Computed values

- Cs2AuBiI6 in P4/mmm: GGA-PBEsol (remark: doubtful) density of states within about 0.2 eV of the Fermi level 0.136 states/eV per atom
- TiCoBi in F-43m, keeping the ZrCoBi lattice: r²SCAN (remark: doubtful) theoretical smallest direct gap 1.154 eV
- Re2Se3Te in P-3m1: PBE+D3(BJ) density 10.15 g/cm³, mean distance to the nearest neighbour 2.554 Å, lattice constant a 3.270 Å, mean distance from the Re site to its 6 nearest neighbours 2.578 Å
- Ge2ScGaTe5 in P3m1, at 3 GPa: DFT-LDA density of states at the Fermi level 0.405 states/eV per atom
- In2GaAlO6 in P-6m2, pressurized to 9 GPa: GW (G0W0 from PBE) theoretical smallest direct gap 3.874 eV
- AgCuAl2 in Cm, +1.6% uniaxial strain along [001]: vdW-DF density of states within about 0.2 eV of the Fermi level 0.340 states/eV per atom, mean Fermi velocity 10.16 10⁵ m/s
- SrMgH4 in Cmc21: GGA-PBE volume 12.6 Å³/atom
- GeHf2N4 in P2_1/m: HSE theoretical band gap 2.72 eV